Simulation summary

Q: What does r²SCAN+rVV10 give for Y4SnAsSe2 (space group P2/m, No. 10)?
A: The average volume of yttrium atoms by Bader partitioning is 16.3 Å³, the average volume of tin atoms by Bader partitioning is 38.9 Å³, the average volume of arsenic atoms by Bader partitioning is 34.2 Å³ and the average volume of selenium atoms by Bader partitioning is 33.2 Å³.

Task: estimate the r²SCAN+rVV10 result for Rb2K2CdSb2 (space group R-3m).
Answer: average volume of rubidium atoms by Bader partitioning 34.6 Å³, average volume of potassium atoms by Bader partitioning 28.2 Å³, average volume of cadmium atoms by Bader partitioning 46.5 Å³ and average volume of antimony atoms by Bader partitioning 68.9 Å³

Task: estimate the r²SCAN+rVV10 result for C12H10Eu2O16 (space group P-1, No. 2).
Answer: average volume of europium atoms by Bader partitioning 14.6 Å³, average volume of hydrogen atoms by Bader partitioning 2.6 Å³, average volume of carbon atoms by Bader partitioning 7.6 Å³ and average volume of oxygen atoms by Bader partitioning 15.5 Å³

Q: What does r²SCAN+rVV10 give for Cs2Ba2USe6 (space group C2/m, No. 12)?
A: The average volume of cesium atoms by Bader partitioning is 40.5 Å³, the average volume of barium atoms by Bader partitioning is 28.8 Å³, the average volume of uranium atoms by Bader partitioning is 18.9 Å³ and the average volume of selenium atoms by Bader partitioning is 41.4 Å³.